Crystal, Symmetry, System, Method, Remark, Result
hexagonal ordered TiPdIn₀.₅Ga₀.₅, P6̄m2, "neutral In-site vacancy (V_In), 36-atom supercell", HSE06 hybrid DFT, -, average DOS within approximately ±0.4 eV of the Fermi level 0.471 states/eV per atom
trigonal ordered In₂.₅Al₀.₅N₂As, P3m1, "Cd substitutional on In (Cd_In) (site 1 of 5), 1 of 15 replaced", DFT-LDA, -, average DOS within approximately ±0.4 eV of the Fermi level 0.176 states/eV per atom
CrIrPt2, P4/mmm, "neutral C interstitial, 32-atom cell", r2SCAN meta-GGA, -, average DOS within approximately ±0.4 eV of the Fermi level 0.917 states/eV per atom; spin polarization P close to the Fermi level 49.87 %; total spin magnetic moment of the cell 20.66 μB; largest single-site spin moment (m_max) 2.946 μB
rhombohedral Sc₂GeSe, R3̄m, -, DFT-LDA, -, average DOS within approximately ±0.4 eV of the Fermi level 0.276 states/eV per atom
monoclinic ordered In₀.₅Ga₁.₅BAs₃, Pm, -, WC, -, average DOS within approximately ±0.4 eV of the Fermi level 0.038 states/eV per atom
triclinic WTlOBr₄, P1̄, "P substitutional on O (P_O), 1 of 4 replaced", rVV10, -, average DOS within approximately ±0.4 eV of the Fermi level 0.500 states/eV per atom
MgYbGa4, P-6m2, "Sr substituting for Yb, 1 in 6", DFT (PBEsol), doubtful, average DOS within approximately ±0.4 eV of the Fermi level 1.068 states/eV per atom
WC-type MoC, -, "Pt substitutional on Mo (Pt_Mo), 1 of 18 replaced", r2SCAN meta-GGA, -, average DOS within approximately ±0.4 eV of the Fermi level 0.255 states/eV per atom
monoclinic Ni₂CuBi₄, P2₁/m, "Li substitutional on Cu (Li_Cu), 1 of 4 replaced", r2SCAN meta-GGA, "doubtful: the cells may differ in a second way, such as a distortion that only some of them made, so their differences needn't come from the stated change", average DOS within approximately ±0.4 eV of the Fermi level 0.369 states/eV per atom
In6AlP3As4, Cm, "neutral In vacancy (site 4 of 6), 42-atom cell", BEEF-vdW, "doubtful: the cells may differ in a second way, such as a distortion that only some of them made, so their differences needn't come from the stated change", average DOS within approximately ±0.4 eV of the Fermi level 0.448 states/eV per atom
trigonal Nb₂Si₃C₅, P3m1, "neutral C-site vacancy (V_C) (site 1 of 5), 40-atom supercell", DFT-LDA, -, average DOS within approximately ±0.4 eV of the Fermi level 0.336 states/eV per atom
trigonal Hf₆CN, P312, -, HSE06 hybrid DFT, -, average DOS within approximately ±0.4 eV of the Fermi level 0.421 states/eV per atom
hexagonal Ti₃PtC₂, P6₃/mmc, "Si substitutional on C (Si_C), 1 of 16 replaced", BLYP, -, average DOS within approximately ±0.4 eV of the Fermi level 0.590 states/eV per atom
YCu2Bi2Te2O4, I4/mmm, -, rVV10, -, average DOS within approximately ±0.4 eV of the Fermi level 0.178 states/eV per atom
rhombohedral Mg₄PdAg₂, R3̄m, "neutral antisite Mg on the Pd sublattice (Mg_Pd), 28-atom supercell", DFT (PBEsol), -, average DOS within approximately ±0.4 eV of the Fermi level 0.322 states/eV per atom
tetragonal ZrRu₂Si₂, I4/mmm, "neutral Si-site vacancy (V_Si), 25-atom supercell", r2SCAN meta-GGA, -, average DOS within approximately ±0.4 eV of the Fermi level 0.482 states/eV per atom
ZrTiTe4, P2/m, "Li substituting for Ti, 1 in 4", r2SCAN+rVV10, -, average DOS within approximately ±0.4 eV of the Fermi level 0.385 states/eV per atom
cubic PdAl, P2₁3, "Na substitutional on Pd (Na_Pd), 1 of 16 replaced", HISS, -, average DOS within approximately ±0.4 eV of the Fermi level 0.198 states/eV per atom
orthorhombic Pd₃Cu₁₃, Amm2, "neutral antisite Pd on the Cu sublattice (Pd_Cu) (site 6 of 7), 32-atom supercell", r2SCAN meta-GGA, -, average DOS within approximately ±0.4 eV of the Fermi level 0.310 states/eV per atom
hexagonal LaRh₆Si₄, P6̄m2, "Ga substitutional on Si (Ga_Si) (8-fold site), 1 of 12 replaced", r2SCAN meta-GGA, -, average DOS within approximately ±0.4 eV of the Fermi level 0.351 states/eV per atom
orthorhombic WRuCuNi, Pmmm, -, HSEsol, -, average DOS within approximately ±0.4 eV of the Fermi level 0.492 states/eV per atom; Voigt–Reuss–Hill shear modulus 96.39 GPa; VRH-averaged elastic modulus E 259.7 GPa; ν (Hill average) 0.347; longitudinal sound velocity vl (polycrystalline) 5.504 km s⁻¹; aggregate shear-wave velocity VS 2.665 km s⁻¹
orthorhombic Ag₂MnSbSe₄, Pmn2₁, "neutral Sb-site vacancy (V_Sb), 32-atom supercell", r2SCAN+rVV10, -, average DOS within approximately ±0.4 eV of the Fermi level 0.382 states/eV per atom; spin polarization P close to the Fermi level 53.00 %; total spin magnetic moment of the cell 15.49 μB; largest single-site spin moment (m_max) 4.197 μB
rhombohedral Ca₄AuAg₂, R3̄m, -, vdW-DF3-opt2, -, average DOS within approximately ±0.4 eV of the Fermi level 0.691 states/eV per atom
cubic Laves phase YbIr₂, -, "Sc substitutional on Yb (Sc_Yb), 1 of 8 replaced", r2SCAN meta-GGA, -, average DOS within approximately ±0.4 eV of the Fermi level 0.709 states/eV per atom
orthorhombic V₃C₂, Cmcm, "Fe substitutional on vanadium (Fe_V) (4-fold site), 1 of 18 replaced", vdW-DF3-opt1, -, average DOS within approximately ±0.4 eV of the Fermi level 0.596 states/eV per atom
monoclinic TiNb₂WC₂, Pm, "neutral Ti self-interstitial (Tiᵢ), 24-atom supercell", HSE06 hybrid DFT, -, average DOS within approximately ±0.4 eV of the Fermi level 0.336 states/eV per atom
Zr2Fe8Si3Ge, Amm2, -, DFT (PBEsol), -, average DOS within approximately ±0.4 eV of the Fermi level 0.931 states/eV per atom; spin polarization P close to the Fermi level -1.83 %; Voigt–Reuss–Hill shear modulus 100.4 GPa; VRH-averaged elastic modulus E 260.2 GPa; highest Γ-point phonon frequency of the simulation cell 449.8 1/cm; largest single-site spin moment (m_max) 1.000 μB
tetragonal CuAl₅, P4/mmm, "Ga substitutional on Al (Ga_Al) (site 1 of 3), 1 of 20 replaced", r2SCAN meta-GGA, -, average DOS within approximately ±0.4 eV of the Fermi level 0.323 states/eV per atom
cubic Ti₂CrIr, Fm3̄m, "Ag substitutional on Ir (Ag_Ir), 1 of 8 replaced", r2SCAN meta-GGA, -, average DOS within approximately ±0.4 eV of the Fermi level 0.696 states/eV per atom; spin polarization P close to the Fermi level -61.60 %; total spin magnetic moment of the cell 5.019 μB; largest single-site spin moment (m_max) 1.522 μB
tetragonal TaPd₆Al, P4/mmm, "In substitutional on Pd (In_Pd) (next to 4 Al and 8 Pd), 1 of 24 replaced", HSE06 hybrid DFT, -, average DOS within approximately ±0.4 eV of the Fermi level 0.351 states/eV per atom
orthorhombic Mo₅RuAgAl, Pmm2, "neutral Ag-site vacancy (V_Ag), 32-atom supercell", r2SCAN meta-GGA, "doubtful: the average over energy may be far from the value at the Fermi level itself, and can even change the other way", average DOS within approximately ±0.4 eV of the Fermi level 0.614 states/eV per atom
triclinic La₆As₃TeSe₂, P1̄, "neutral La-site vacancy (V_La) (next to 3 As, 1 Se and 2 Te), 36-atom supercell", r2SCAN+SOC, -, average DOS within approximately ±0.4 eV of the Fermi level 0.351 states/eV per atom